[r2SCAN+U, with HSE06's ε∞] CdNiO7P2 in C2: maximum longitudinal piezoelectric voltage coefficient = 82.7 mV m/N, maximum electromechanical coupling coefficient k_t² = 1.4 %, k²_max (thickness-shear mode) = 13.6 %, maximum energy harvesting figure of merit e31,f²/ε = 16.2 GPa
[r2SCAN+U, with HSE06's ε∞] CoGeLi2O4 in Pc: maximum longitudinal piezoelectric voltage coefficient = 131.0 mV m/N, maximum electromechanical coupling coefficient k_t² = 8.9 %, k²_max (thickness-shear mode) = 10.7 %, maximum energy harvesting figure of merit e31,f²/ε = 8.0 GPa